According to OFR2, YAuNiGe2 (I-4m2, no. 119) has a density of states within about 0.2 eV of the Fermi level of 0.416 states/eV per atom. According to PBEsol, Ni5CuAl4 (P4/mmm, no. 123) has a density of states within about 0.2 eV of the Fermi level of 0.462 states/eV per atom. At the PBEsol level, La4Pd2Zn2BC (I4/mmm, no. 139) (+1.2% strain applied along the [100] axis) shows a density of states within about 0.2 eV of the Fermi level of 0.668 states/eV per atom, an energy relative to the unstrained cell of 0.475 meV/atom and a uniaxial stress, positive in tension of 0.557 GPa. According to r2SCAN, AgNiP (I4/mmm, no. 139) has a density of states within about 0.2 eV of the Fermi level of 0.600 states/eV per atom, a Drude plasma energy (mean over directions) of 3.578 eV, a Drude plasma energy (in the basal plane) of 4.162 eV, a Drude plasma energy (along c) of 1.941 eV, a resistivity times mean free path, ρλ (mean over directions) of 14.76 10⁻¹⁶ Ω m² and a resistivity times mean free path, ρλ (in the basal plane) of 11.29 10⁻¹⁶ Ω m². At the PBEsol+SOC level, Rb2RuClBr5 (I4mm, no. 107) shows a density of states within about 0.2 eV of the Fermi level of 0.580 states/eV per atom, a largest spin moment on one atom of 1.338 μB and a largest orbital moment on one atom, in size of 0.228 μB. At the HSE06 level, ZrZnCu (P-6m2, no. 187) shows a density of states within about 0.2 eV of the Fermi level of 0.524 states/eV per atom and a mean Fermi velocity of 4.622 10⁵ m/s. According to optB88-vdW, Sc3TaN4 (Cmmm, no. 65) has a density of states within about 0.2 eV of the Fermi level of 0.236 states/eV per atom. At the AM05 level, Pd5In (P-62m, no. 189) (in the Ag5In lattice) shows a density of states within about 0.2 eV of the Fermi level of 0.949 states/eV per atom. According to LAK, Sc3RuAg2 (P4/mmm) (+2% uniaxial strain along [001], other dimensions held) has a density of states within about 0.2 eV of the Fermi level of 0.660 states/eV per atom, an energy relative to the unstrained cell of 2.462 meV/atom and a uniaxial stress, positive in tension of 1.908 GPa. At the r2SCAN level, HfPtSi (Imm2, no. 44) shows a density of states within about 0.2 eV of the Fermi level of 0.494 states/eV per atom and an energy relative to the F-43m structure of 18.82 meV/atom. According to PBEsol, WB2 (R-3m, no. 166) has a density of states within about 0.2 eV of the Fermi level of 0.123 states/eV per atom, a shear modulus (Hill average) of 249.0 GPa, a Young's modulus (Hill average) of 595.0 GPa, an elastic constant C11 of 570.8 GPa, an elastic constant C12 of 189.3 GPa and an elastic constant C13 of 129.1 GPa. At the optB88-vdW level, TiSeTe (C2/m, no. 12) shows a density of states within about 0.2 eV of the Fermi level of 0.356 states/eV per atom. At the MS-B86bl level, CaNiAgSi2 (I-4m2, no. 119) (in the CaNiCuSi2 lattice) shows a density of states within about 0.2 eV of the Fermi level of 0.485 states/eV per atom. At the vdW-DF-cx level, ordered CdSe0.25Te0.75 (R-3m, no. 166) shows a density of states within about 0.2 eV of the Fermi level of 0.444 states/eV per atom. At the optPBE-vdW level, PtSnS2Te2 (P3m1, no. 156) shows a density of states within about 0.2 eV of the Fermi level of 0.327 states/eV per atom, a shear modulus (Hill average) of 10.94 GPa, a Young's modulus (Hill average) of 29.02 GPa, an elastic constant C11 of 76.93 GPa, an elastic constant C12 of 41.81 GPa and an elastic constant C13 of 20.15 GPa. According to HSE06, Ta3Mo (Immm, no. 71) has a density of states within about 0.2 eV of the Fermi level of 0.735 states/eV per atom and a mean Fermi velocity of 5.340 10⁵ m/s.